Formula & Space group & Theory & Mean energy of a set of vacancies [eV] \\
\hline
tetragonal FeAlSi & I4mm, no. 107 & r2SCAN meta-GGA & 0.61 \\
hexagonal MgPt$_{2}$Ge & P6$_{3}$/mmc, no. 194 & r2SCAN meta-GGA & 1.19 \\
V3Ni12Al & P-6m2 & r2SCAN meta-GGA & 1.60 \\
Fe5Ni3 & P4/mmm & r2SCAN meta-GGA & 1.86 \\
orthorhombic Zr$_{5}$Si$_{4}$ & Pnma, no. 62 & r2SCAN meta-GGA & 2.23 \\
orthorhombic TiRh$_{3}$Zn$_{2}$ & Cmmm, no. 65 & r2SCAN meta-GGA & 1.87 \\
trigonal Re$_{2}$Fe$_{7}$ & P-3m1, no. 164 & r2SCAN meta-GGA & 1.94 \\
monoclinic Fe$_{6}$Ga & C2/m, no. 12 & r2SCAN meta-GGA & 1.77 \\
L12 yttrium trialuminide & Pm-3m, no. 221 & r2SCAN meta-GGA & 1.30 \\
orthorhombic LaIrCu & Pnma, no. 62 & r2SCAN meta-GGA & 1.51 \\